Computed values

ordered Mg₀.₅Hg₀.₅S [R3̄m] by DFT-LDA -> formation energy from the elements -0.89 eV/atom
Ca₃ZnO₄ [I4/mmm] by rigid-ion Morse (force field) -> C44 57.77 GPa, VRH Poisson's ratio 0.262, longitudinal acoustic velocity (polycrystalline average) 7.378 km/s, transverse acoustic velocity v_T in polycrystalline form 4.188 km/s, Debye temperature Θ_D from the average sound velocity 594.7 K
La₃YSc₄Sb₄ [I4mm] by SevenNet-l3i5 (machine-learned potential) -> modulus of rigidity (Hill average) 23.29 GPa, Young's modulus (Voigt–Reuss–Hill average) 62.03 GPa, frequency of the highest optical mode at Γ in the computed cell 213.1 cm⁻¹, energy relative to the composition-weighted average of YScSb and LaScSb in their P4/nmm forms 8.986 meV atom⁻¹, VRH Poisson's ratio 0.332, longitudinal acoustic velocity (polycrystalline average) 4.009 km/s
Sn₂Pb₃Si₃ [Amm2] by r²SCAN -> crystal density 6.289 g/cc, ⟨d_NN⟩ 2.622 Å, a-axis lattice constant 4.449 Å, unit cell dimension b 8.792 Å, unit cell dimension c 12.74 Å, average distance d_avg from Sn to the 4 nearest atoms 2.817 Å
ZrZnGa₂ [P4/mmm] by MS2 -> N(E) within ~0.2 eV of E_F 0.250 states/eV per atom, average band velocity magnitude at E_F 8.741 10⁵ m/s
ordered Ta₅Si₀.₅Ge₀.₅ [C2/m] by rev-vdW-DF2 (remark: doubtful: it includes the strain energy of another functional's geometry) -> energy relative to the composition-weighted average of Ta₅Ge and Ta₅Si in their Cmmm forms 1.222 meV atom⁻¹
Rb₂NaP [P6₃/mmc], under biaxial strain of +1.5% in the (0001) plane by HSE -> mean atomic volume 34.7 Å3/atom
HfOTe [P4/nmm] by r²SCAN -> mean atomic volume 20.2 Å3/atom